Computed values

We ran r2SCAN on TaC in P6₃/mmc, No. 194 (at 10 GPa) and found that its lattice constant a is 3.066 Å, its lattice constant c is 5.296 Å, its density is 14.86 g/cm³, its mean distance to the nearest neighbour is 2.211 Å and its mean distance from the Ta site to its 6 nearest neighbours is 2.211 Å. Experiment gives TaC (cubic, Fm-3m) at ambient pressure a density of 14.5 g/cm³ (293 K).

When Mg2LaNi9 in R-3m is calculated with PBEsol, the lattice constant a is 4.830 Å, the lattice constant c is 23.45 Å, the density is 7.526 g/cm³ and the mean distance to the nearest neighbour is 2.483 Å. Measurements on Mg2LaNi9 (R-3m) find a = 4.924, c = 23.875 Å (single crystal XRD) and a density of 7.11 g/cm³.

We ran PBE on W₅Mo in Cmmm, No. 65 and found that its lattice constant a is 3.180 Å, its lattice constant b is 4.512 Å, its lattice constant c is 13.45 Å, its density is 17.47 g/cm³, its mean distance to the nearest neighbour is 2.747 Å and its shortest distance from Mo to its first shell of neighbours is 2.742 Å.

When Li₂TaNbO₆ in R3, No. 146 (+2% biaxial strain in the (0001) plane) is calculated with PBE, the lattice constant a is 5.355 Å, the lattice constant c is 14.38 Å, the density is 5.351 g/cm³, the mean distance to the nearest neighbour is 1.980 Å, the shortest distance from Nb to its first shell of neighbours is 1.910 Å and the longest distance from Nb to its first shell of neighbours is 2.152 Å.

When Zr2Nb6C3N5 in P3m1 (-3% biaxial strain in the (0001) plane) is calculated with PBE, the lattice constant a is 2.980 Å, the lattice constant c is 23.33 Å, the density is 7.829 g/cm³, the mean distance to the nearest neighbour is 2.239 Å, the shortest distance from Nb to its first shell of neighbours is 2.209 Å and the longest distance from Nb to its first shell of neighbours is 2.277 Å.

We ran PBEsol on Pb2SSe in R-3m (+0.5% biaxial strain in the (0001) plane) and found that its lattice constant a is 4.265 Å, its lattice constant c is 20.67 Å, its density is 8.036 g/cm³, its mean distance to the nearest neighbour is 2.986 Å, its shortest distance from S to its first shell of neighbours is 2.967 Å and its longest distance from S to its first shell of neighbours is 2.967 Å.

When Y2Ni3P5 in Ibam is calculated with PBE, the lattice constant a is 9.021 Å, the lattice constant b is 10.90 Å and the lattice constant c is 6.132 Å.

We ran rev-vdW-DF2 on In₂ClI in Amm2, No. 38 (-0.75% uniaxial strain along [010]) and found that its lattice constant a is 4.709 Å, its lattice constant b is 4.643 Å, its lattice constant c is 12.32 Å, its density is 4.834 g/cm³, its mean distance to the nearest neighbour is 3.021 Å and its shortest distance from I to its first shell of neighbours is 3.193 Å.

We ran PBE+D3(BJ) on InGa₃TeSe₃ in P3m1, No. 156 (+3% uniaxial strain along [11-20]) and found that its lattice constant a is 3.907 Å, its lattice constant c is 16.29 Å, its density is 5.215 g/cm³, its mean distance to the nearest neighbour is 2.543 Å, its shortest distance from In to its first shell of neighbours is 2.616 Å and its longest distance from In to its first shell of neighbours is 2.790 Å.

When AlB7N8 in Imm2 (at 6 GPa) is calculated with PBE+D3(BJ), the lattice constant a is 2.562 Å, the lattice constant b is 23.31 Å, the lattice constant c is 4.509 Å, the density is 2.647 g/cm³, the mean distance to the nearest neighbour is 1.469 Å and the shortest distance from B to its first shell of neighbours is 1.325 Å.

We ran PBE+U on Ba₂SrMn₂O₆ in I4/mmm, No. 139 and found that its lattice constant a is 3.972 Å and its lattice constant c is 21.20 Å.

When α-MoB₂ is calculated with PBEsol, the lattice constant a is 3.017 Å, the lattice constant c is 3.278 Å, the density is 7.556 g/cm³ and the mean distance to the nearest neighbour is 1.958 Å. Experiment gives it a = 3.05 Å (AlB2 (C32) type, boron-deficient, near 70 at.% B, X-ray diffraction) and a density of 7.8 g/cm³ (hexagonal).

When SnSi₅Ge₆ in C2, No. 5 is calculated with PBEsol, the lattice constant a is 12.58 Å, the lattice constant b is 5.624 Å, the lattice constant c is 7.971 Å, the density is 4.314 g/cm³, the mean distance to the nearest neighbour is 2.412 Å and the β of the conventional cell is 108.4 °.

We ran PBE+D3(BJ) on V₂O₅ in P-1, No. 2 and found that its lattice constant a is 4.321 Å, its lattice constant b is 6.579 Å, its lattice constant c is 6.693 Å, its density is 3.282 g/cm³, its mean distance to the nearest neighbour is 1.680 Å and its shortest distance from O to its first shell of neighbours is 1.597 Å. When V2O5 (orthorhombic, Pmmn) is measured, the density is 3.35 g/cm³.

When SnGe2Se3 in C2/m is calculated with PBE, the lattice constant a is 21.28 Å, the lattice constant b is 4.095 Å, the lattice constant c is 7.136 Å, the density is 5.671 g/cm³, the mean distance to the nearest neighbour is 2.832 Å and the β of the conventional cell is 109.4 °.

We ran PBEsol on Hf₂W in Cmmm, No. 65 and found that its lattice constant a is 3.298 Å, its lattice constant b is 14.40 Å, its lattice constant c is 4.787 Å, its density is 15.80 g/cm³, its mean distance to the nearest neighbour is 2.808 Å and its shortest distance from W to its first shell of neighbours is 2.639 Å.

When TiSi in Cmmm is calculated with PBE, the lattice constant a is 3.641 Å, the lattice constant b is 4.220 Å, the lattice constant c is 3.802 Å, the density is 4.318 g/cm³, the mean distance to the nearest neighbour is 2.632 Å and the shortest distance from Si to its first shell of neighbours is 2.632 Å. Experiment gives TiSi (FeB type, Pnma) a density of 4.34 g/cm³.

When Hf₃Ti₃C₄ in P3m1, No. 156 is calculated with r2SCAN, the lattice constant a is 3.187 Å, the lattice constant c is 15.76 Å, the density is 8.713 g/cm³ and the mean distance to the nearest neighbour is 2.163 Å.

We ran PBE on Pb₆S₃SeTe₂ in P2/m, No. 10 (+3% biaxial strain in the (001) plane) and found that its lattice constant a is 7.874 Å, its lattice constant b is 4.544 Å, its lattice constant c is 10.47 Å, its density is 7.419 g/cm³, its mean distance to the nearest neighbour is 3.091 Å and its shortest distance from S to its first shell of neighbours is 3.015 Å.

We ran r2SCAN on Zr₃Cu in Pm-3m, No. 221 (-0.5% uniaxial strain along [111]) and found that its lattice constant a is 4.301 Å, its density is 7.040 g/cm³, its mean distance to the nearest neighbour is 3.034 Å, its shortest distance from Cu to its first shell of neighbours is 3.034 Å, its longest distance from Cu to its first shell of neighbours is 3.048 Å and its mean transverse strain is 0.201 %.

When TaNbN2 in P-6m2 (P-6m2 order with 25% unlike pairs) is calculated with PBEsol, the lattice constant a is 2.930 Å, the lattice constant c is 5.731 Å, the density is 11.77 g/cm³ and the mean distance to the nearest neighbour is 2.215 Å.

When CuS in P4₂/mmc, No. 131 is calculated with PBEsol, the lattice constant a is 3.429 Å, the lattice constant c is 5.929 Å, the density is 4.554 g/cm³, the mean distance to the nearest neighbour is 2.267 Å and the shortest distance from Cu to another atom is 2.267 Å. As measured, CuS (hexagonal, P63/mmc) has a density of 4.6 g/cm³ (298 K).

We ran r2SCAN on Zn₃SeTe₂ in P3m1, No. 156 (+2% biaxial strain in the (0001) plane) and found that its lattice constant a is 4.298 Å, its lattice constant c is 20.55 Å, its density is 5.357 g/cm³, its mean distance to the nearest neighbour is 2.577 Å, its shortest distance from Te to its first shell of neighbours is 2.640 Å and its longest distance from Te to its first shell of neighbours is 2.653 Å.

When MnB₃C in P2₁/c, No. 14 is calculated with PBE, the lattice constant a is 5.659 Å, the lattice constant b is 5.116 Å, the lattice constant c is 5.740 Å and the β of the conventional cell is 120.0 °.

We ran PBE on Hf3GeO8 in P2/m (at 3 GPa) and found that its lattice constant a is 4.733 Å, its lattice constant b is 3.157 Å, its lattice constant c is 9.482 Å, its density is 8.627 g/cm³, its mean distance to the nearest neighbour is 2.006 Å and its mean distance from the Ge site to its 6 nearest neighbours is 1.962 Å.

We ran PBE on InSc₂N₃ in P-3m1, No. 164 (+1.6% biaxial strain in the (0001) plane) and found that its lattice constant a is 3.299 Å, its lattice constant c is 7.787 Å, its density is 5.585 g/cm³, its mean distance to the nearest neighbour is 2.286 Å, its shortest distance from Sc to its first shell of neighbours is 2.267 Å and its longest distance from Sc to its first shell of neighbours is 2.300 Å.

When Al₄HfTiO₁₀ in Amm2, No. 38 (-1.2% biaxial strain in the (001) plane) is calculated with r2SCAN, the lattice constant a is 9.793 Å, the lattice constant b is 3.566 Å, the lattice constant c is 9.517 Å, the density is 4.939 g/cm³, the mean distance to the nearest neighbour is 1.857 Å and the shortest distance from O to its first shell of neighbours is 1.802 Å.

When LiBSe₂ in R3m, No. 160 is calculated with PBE, the lattice constant a is 3.606 Å, the lattice constant c is 19.77 Å, the density is 3.933 g/cm³ and the mean distance to the nearest neighbour is 2.114 Å.

When MgZn₄O₅ in R3m, No. 160 (+1.5% biaxial strain in the (0001) plane) is calculated with PBE, the lattice constant a is 3.321 Å, the lattice constant c is 39.52 Å, the density is 4.828 g/cm³, the mean distance to the nearest neighbour is 2.007 Å, the shortest distance from Mg to its first shell of neighbours is 1.997 Å and the longest distance from Mg to its first shell of neighbours is 2.005 Å.

We ran PBE on Mn₂BiCl in P3m1, No. 156 (at 3 GPa) and found that its lattice constant a is 4.002 Å, its lattice constant c is 6.320 Å, its density is 6.710 g/cm³, its mean distance to the nearest neighbour is 2.789 Å, its shortest distance from Bi to its first shell of neighbours is 2.778 Å and its longest distance from Bi to its first shell of neighbours is 2.778 Å.

When TaMo3S8 in Imm2 (+4.5% biaxial strain in the (010) plane) is calculated with r2SCAN+D3(BJ), the lattice constant a is 3.358 Å, the lattice constant b is 24.07 Å, the lattice constant c is 5.820 Å, the density is 5.120 g/cm³, the mean distance to the nearest neighbour is 2.448 Å and the shortest distance from Mo to its first shell of neighbours is 2.442 Å.

When LiBiO₂ in P4mm, No. 99 is calculated with PBE+D3(BJ), the lattice constant a is 3.939 Å, the lattice constant c is 3.571 Å, the density is 7.433 g/cm³ and the mean distance to the nearest neighbour is 2.051 Å.